Calculated properties

Compound; System; Functional; Remark; Result
CO on the fully Ge–H terminated Ge(111) surface; coverage 0.80 × 10¹⁴ cm⁻², molecular state; ωB97M-V//r2SCAN+rVV10; not checked against measurements; energy of adsorption, negative when adsorption is favorable -0.09 eV
CH₃ on the Si-terminated (111) facet of TiSi₂ (C54 structure) after preadsorption of 1.7 C₆H₆ per nm²; simulation cell of 1.82 nm² in the surface plane; RPBE//rev-vdW-DF2; the same calculation in rev-vdW-DF2 missed its lab check on clean surfaces; Ead (negative = bound) -1.73 eV
acetylacetonate species Rh(C₂H₄)₂(acac) adsorbed on the (100) face of rhodium; acac: acetylacetonate; optB88-vdW//rev-vdW-DF2; the same calculation in rev-vdW-DF2 missed its lab check; "Ead (negative = bound) -2.97 eV; formation energy referenced to solid Rh and gas-phase CH₄, H₂O and H₂ 6.87 eV"
Co(CO)₃(NO) on Co/Si-terminated CoSi(100) with 5.1 preadsorbed CH₃ per nm²; simulation cell of 1.17 nm² in the surface plane; RPBE//rev-vdW-DF2; "the same calculation in rev-vdW-DF2 missed its lab check on clean surfaces; the surface itself rearranges; the layer rearranges into a higher form than its reference, and a lower one may exist; an adsorbed state may be short-lived"; Ead (negative = bound) 0.35 eV
Hf(MeCp)2Me(OMe) adsorbed on bare W(110); coverage 0.67 per nm², intact; vdW-DF2; "the same calculation in r2SCAN+rVV10 missed its lab check; partly dissociated, with a bond stretched by over 18%"; energy of adsorption, negative when adsorption is favorable -1.48 eV
Co(iPr-dad)2 adsorbed on Si-terminated CoSi2(111) precovered with 6.1 H per nm²; 1.49 nm² cell, iPr-dad: 1,4-diisopropyl-1,4-diazabutadiene; r2SCAN+rVV10//rev-vdW-DF2; the same calculation in rev-vdW-DF2 missed its lab check on clean surfaces; "Ead (negative = bound) -1.42 eV; coverage-induced change in adsorption energy from the clean surface (positive if weaker) 0.03 eV"
ZrCl₄ on O-precovered Pt(111) (quarter monolayer, fcc hollows, 2×2 periodicity); coverage 0.94 × 10¹⁴ cm⁻², molecular state; rev-vdW-DF2; "not checked against measurements; a bond of the surface opens"; energy of adsorption, negative when adsorption is favorable -1.81 eV
AlH3(N(CH3)3) adsorbed on Al/Rh-terminated RhAl(110) precovered with 5.9 Cl per nm²; simulation cell of 1.01 nm² in the surface plane; r2SCAN+rVV10//rev-vdW-DF2; "the same calculation in rev-vdW-DF2 missed its lab check on clean surfaces; the layer rearranges into a higher form than its reference, and a lower one may exist"; Ead (negative = bound) -3.19 eV
CO adsorbed on Si-terminated tetragonal WSi2(112) precovered with 12.9 O per nm²; 1.24 nm² cell; RPBE//rev-vdW-DF2; "the same calculation in rev-vdW-DF2 missed its lab check on clean surfaces; the surface itself rearranges; may include a further rebuilding of the surface"; "Ead (negative = bound) -0.49 eV; coverage-induced change in adsorption energy from the clean surface (positive if weaker) -0.09 eV"
ScCp3 adsorbed on Al/Sc-terminated Al3Sc(111) precovered with 15.3 Al per nm²; 2.03 nm² cell; rev-vdW-DF2; "this method missed its lab check on clean surfaces; the surface itself rearranges"; "Ead (negative = bound) -1.12 eV; coverage-induced change in adsorption energy from the clean surface (positive if weaker) 0.36 eV"
adsorbed BCl₃ on a GaN(0001) surface with H on 75% of the top Ga atoms; coverage 0.95 × 10¹⁴ cm⁻², molecular state; HSE06-D3//r2SCAN+rVV10; "not checked against measurements; the slab has an unscreened polarization field; a bond of the surface opens"; energy of adsorption, negative when adsorption is favorable -1.93 eV
SiHCl₃/PF₃-covered tetragonal MoSi₂(112) (Si-terminated, 4.0 PF₃/nm²); simulation cell of 1.24 nm² in the surface plane; optB88-vdW//rev-vdW-DF2; "the same calculation in rev-vdW-DF2 missed its lab check on clean surfaces; an adsorbed state may be short-lived; the layer has a lower arrangement that the search missed; the search may have missed a lower arrangement of the layer"; "Ead (negative = bound) -0.65 eV; coverage-induced change in adsorption energy from the clean surface (positive if weaker) -0.14 eV"